Crystal, Symmetry, Case, Theory, Result
Sb4Se3, R-3m, at 2 GPa, optPBE-vdW, lowest optical phonon at the zone centre (negative if imaginary) 34.80 cm⁻¹
tetragonal CoAg₂Ba₂O₂Se₂, I4/mmm, -, r²SCAN+SOC, net moment 0.30 μB/atom